formula, theory, result
Cr(110)–A-type sesquioxide-structured La₂O₃(0001) interface, r2SCAN+rVV10, vertical distance across the interface 1.39 Å
monolayer MoSe₂ contacted by ZrN(100), r2SCAN+rVV10, ideal work of separation (unrelaxed) 1.04 J/m2; out-of-plane spacing between the 2D layer and the electrode 2.99 Å; contact work function 2.21 eV; E_vac(with sheet) − E_vac(without sheet) 1.90 eV